With RPBE//rev-vdW-DF2, we obtain for dissociation of adsorbed Si2H6 into 2 adsorbed SiH3 on Ru(0001) at an O precoverage of 5.9 nm⁻² (1.02 nm² cell) (remark: not checked against measurements; an adsorbate has partly split; it may split as it lands) a reaction energy with each species adsorbed separately of -0.15 eV.